We ran r2SCAN+rVV10 on one N2 molecule in SiO₂ in the amorphous state (at the bottleneck of one simulation cell, within a ring of 9 Si and 9 O, centered 2.23 Å from the nearest atom of the unperturbed glass, shortest contact N···O 2.60 Å) (remark: a learned potential made the glass) and found that its length of the diffusive jump over the energy barrier is 6.2 Å, its maximum net displacement of a glass atom in the jump over the barrier is 0.3 Å, its ΔE‡ for that one hop from the shallower to the deeper site (coarser settings) is 0.91 eV and its hopping barrier for that one jump from its deeper minimum, using coarser settings is 1.19 eV.